DFT results

formula; symmetry; theory; density of states at the Fermi level [per eV per atom]
Fe6NiRh; Cmmm, orthorhombic; r2SCAN meta-GGA; 0.44
Cu5Si2S7; Cc, monoclinic; r2SCAN meta-GGA; 0.53
LaSc5Zn6; Immm, orthorhombic; r2SCAN meta-GGA; 0.87
YTeSe; Immm; r2SCAN+rVV10; 0.17